Computed values

Crystal & Symmetry & System & Method & Calculated band gap [eV] & experiment \\
\hline
cubic RhNiZn2 & No. 225 & - & HSE12 & 0.00 & - \\
BaLaNO & R3m & - & ωB97X & 6.67 & - \\
TaN & I41md & +1.6% biaxial strain in the (001) plane & GW (G₀W₀@HSE06) & 1.05 & unstrained TaN (ε, hexagonal B35): band gap 0 eV (a metal, no gap) \\
trigonal ordered Sc0.5In0.25Al0.25N & No. 156 & fixed Sc2GaAlN4 cell & HSE06 & 3.18 & - \\
monoclinic Hg2OTe & No. 8 & - & HSE06 & 0.00 & - \\
tetragonal LaCuAl5 & No. 123 & - & N12-SX & 0.00 & - \\
orthorhombic CuAuSn8 & No. 21 & - & HSE06 & 0.00 & - \\
orthorhombic BeZn4SeTe4 & No. 44 & (100) plane strained biaxially by +1.5% & HSE06 & 2.21 & - \\